Simulation summary

We ran PET-MAD-S 1.6+D3(BJ) (machine-learned potential) on a 2D form of CuC3NH4I (P-1) (2-layer slab) and found that its cleavage energy is 0.3 J/m². We ran PBEsol+DMFT on Fe substituting for Co in Co2PtPdSi2 (P4mm) (x_Fe = 25%) and found that its largest lasting moment of a d shell in the paramagnet is 2.048 μB and its largest instantaneous moment of a d shell is 2.386 μB.